- thermal ALD of Mo5Si3 on Si-terminated Mo5Si3(110) using MoF6 and then SiH2Cl2, doses: 10 Pa for 2 s then 100 Pa for 10 s, with 5 s purges: a mean-field microkinetic model on r²SCAN+rVV10//rev-vdW-DF2 (worse than guessing on published processes) (remark: this model missed its lab check; some by-products' volatility is assumed; saturation is unsure, as dense layers rebuild the surface; no growth of Mo5Si3; that may be false, as this functional puts deposition too far uphill; the amount may depend on the film's assumed reach) net Mo atom uptake per ALD cycle at 300 °C 0.00 atoms/nm², net Si atom uptake per ALD cycle at 300 °C 0.00 atoms/nm²